Compound	System	Functional	Remark	Result
single C atom on freestanding pristine 1L h-BN	at the transition state for permeation	r²SCAN+rVV10	bonds of the sheet break open	strain energy of the sheet 7.29 eV; net magnetic moment 0.00 μ_B
one Zr atom on free-standing monolayer 1T-PtSe2 with one Pt vacancy	at the transition state for passing through	r²SCAN+rVV10	-	distortion energy of the sheet 5.32 eV